DFT results

At the HSE06 hybrid DFT level, a neutral Mg vacancy defect (VMg) in Mg<sub>2</sub>La<sub>3</sub>Al<sub>7</sub> (R-3m, no. 166) (periodic cell with 48 atoms) shows a density of states within about 0.4 eV of the Fermi level of 0.315 states/eV per atom.
According to r2SCAN meta-GGA, a neutral Ni vacancy in WNi2 (Immm) (27-atom cell) has a mean outward shift of the defect site's first shell of neighbours of -0.015 Å and a largest shift of a host atom of 0.091 Å.
At the optPBE-vdW level, Pt<sub>2</sub>AgAuGa<sub>4</sub> (Pm, no. 6) shows a formation energy of -0.38 eV per atom.
According to HSE06 hybrid DFT, Ge<sub>5</sub>Si<sub>9</sub>C<sub>2</sub> (Pmm2, no. 25) has a density of states within about 0.4 eV of the Fermi level of 0.013 states/eV per atom.